Simulation summary

MoCr3Rh4 (100) [I4/mmm], 7.5 Å film; PBEsol (remark: not the ground state; doubtful); workfunction: 4.70 eV
HfPo [P63/mmc], (10-10) surface, 12.8 Å film; PBEsol (remark: doubtful: the cells may differ in a second way, such as a distortion that only some of them made, so their differences needn't come from the stated change); workfunction: 3.67 eV
SrLa2P (11-20) [R3m], 6.1 Å film; r2SCAN; workfunction: 2.56 eV
Bi4Sb2SeTe8, neutral missing Bi atom (next to 2 Se and 4 Te) in a sheet, 30-atom cell; r2SCAN+D3(BJ)-ATM (remark: doubtful: the cell, or its vacuum, may be too small for this result); workfunction: 5.43 eV
YPd2Si2 (100) [I4/mmm], 6.1 Å film; r2SCAN; workfunction: 4.26 eV
MgRuCoGe (110) [F-43m], 10.4 Å film; PBEsol; workfunction: 4.31 eV
Ni2H (10-11) [P-3m1], 9.6 Å film; HSE06 (remark: doubtful); workfunction: 4.42 eV
SrPd4Si4, (100) film, about 8 Å thick (on the ordered crystal's own axes), with Pt for the outermost Pd; optB86b-vdW; workfunction: 4.56 eV
PdAg3 (10-11) [P63/mmc], 10.1 Å film; r2SCAN; workfunction: 4.39 eV
Ti2NbPd (110) [P4/mmm], 6.7 Å film; SOGGA; workfunction: 4.17 eV
ScHfN2 (11-20) [R-3m], 7.9 Å film; HSE06; workfunction: 2.46 eV
AgCu7, (100)-oriented film, about 7 Å thick, with Ti for the outermost Ag; r2SCAN; workfunction: 4.46 eV
Ca2PtAu (010) [Amm2], 7.8 Å film; HSE12s; workfunction: 3.03 eV
Zr3Fe [P4/mmm], (110) surface, 6.8 Å film; r2SCAN (remark: doubtful); workfunction: 3.87 eV
NbNi (110) [P4/mmm], 3.8 Å film; optB88-vdW; workfunction: 4.26 eV
MgPt2In (100) [I4/mmm], 8.3 Å film; PBEsol; workfunction: 4.25 eV
BaSr4Ca8 (010) [C2/m], 8.5 Å film; r2SCAN; workfunction: 2.60 eV
Hf2IrSi2, (100)-oriented film, about 8 Å thick (on the ordered crystal's own axes), with Co for the outermost Ir; HSE06 (remark: doubtful); workfunction: 4.14 eV
RhCu4Zn5 (110) [P4/mmm], 8.3 Å film; rev-vdW-DF2; workfunction: 4.90 eV
Ir2Ni [Immm], (110) surface, 13.0 Å film; r2SCAN; workfunction: 5.42 eV
ScRhPtIn [I-4m2], (100) surface, 8.5 Å film; r2SCAN; workfunction: 4.01 eV
beta-thorium disilicide (11-20), 12.3 Å film; r2SCAN+SOC; workfunction: 3.66 eV
Zr2PtSi2 (100) [P4/mbm], 9.5 Å film; HSE06; workfunction: 3.51 eV
VAgAl2 (110) [P4/mmm], 5.8 Å film; r2SCAN (remark: doubtful); workfunction: 4.25 eV